Calculated properties

MoOF4* + B* → MoOF3* + BF* on Mo(110) was studied in r2SCAN+rVV10//rev-vdW-DF2 (remark: the same calculation in rev-vdW-DF2 missed its lab check), where its activation energy Ea (reference: reactants adsorbed separately) equals 0.72 eV. Ir(CH2CHCH2)(CO)3* + O* → Ir(CH2CCH2)(CO)3* + OH* on Ir(111) was studied in optB88-vdW//rev-vdW-DF2 (remark: the same calculation in rev-vdW-DF2 missed its lab check; a bond is so stretched that an adsorbate may be little more than its pieces; a ligand is bound by another atom than usual; the barrier may be far too high, as the path may not begin at the reactant's lowest pose), where its activation energy Ea (reference: reactants adsorbed separately) equals 1.52 eV. the reaction Ru(Me-amd)* + O* → Ru(CH3NC(CH2)NCH3)* + OH* on Ru(10-11) (Me-amd: N,N'-dimethylacetamidinate) was studied in rev-vdW-DF2 (remark: this method missed its lab check; the barrier may be too low, as DFT didn't follow the whole path), where its activation energy Ea (reference: reactants adsorbed separately) equals 1.04 eV. the reaction Rh(acac)(cod)* + H* → Rh(cod)* + Hacac* on Rh(111) (Hacac: acetylacetone (enol), acac: acetylacetonate, cod: 1,5-cyclooctadiene) was studied in RPBE//rev-vdW-DF2 (remark: the path may rise further; a lower path, on which other bonds change too, may exist; only an estimate, as no saddle converged), where its activation energy Ea (reference: reactants adsorbed separately) equals 1.29 eV.